Simulation summary

Task: estimate the r2SCAN+rVV10 result for isolated Se adatom on an unsupported hBN monolayer.
Answer: stable defect charge q (E<sub>F</sub> = midgap) 0.00 e

Task: estimate the LDA result for the defect-pyrochlore polymorph of SrTiO<sub>3</sub> (at equilibrium lattice parameters) (remark: not checked against measurements; the defect-pyrochlore cell's phonons weren't tested).
Answer: E − E<sub>perovskite</sub> 1986.9 meV per formula unit

Q: What does PBE0-D3(BJ)//ωB97X-D3(BJ) give for gaseous TaHCl⁺ (triplet, cation of: chlorohydridotantalum) (remark: the singlet is spin-contaminated, so the true gap is probably about twice this)?
A: The E(singlet) − E(triplet) is 0.26 eV.

Q: What does HSE06 + Boltzmann transport with a constant mean free path give for LaNiAsO (space group P4/nmm) (r2SCAN structure) (remark: the same calculation in r2SCAN missed its lab check; the mean Hall coefficient's sign depends on the scattering that is assumed; so anisotropic that a polycrystal's value can lie far from the mean; numerically unsure, as it hardly conducts in one direction)?
A: The 1/(e·abs(mean R<sub>H</sub>)) at 295 K is 18.5 ×10²² cm⁻³.